We ran r2SCAN on an O atom (bonded to 1 In and 3 Zn; 3.19 Å from the defect) at an O vacancy holding one H (charge -1; as H on metal; the missing O was bonded to 2 In and 1 Ga; nearest metals Ga at 1.9 Å, In at 2.0 Å, In at 2.2 Å, Zn at 3.3 Å and Zn at 3.4 Å) in low-density a-InGaZnO<sub>4</sub> model with ρ = 4.75 g·cm⁻³ (remark: such values missed their lab check; a learned potential made the glass; the structure isn't a minimum in HSE06; metals trap two of the electrons, and in HSE06 such forms are almost never as stable as charge +1) and found that its NQCC C_Q for ¹⁷O is 2.92 MHz and its asymmetry parameter η of the electric field gradient tensor is 0.20.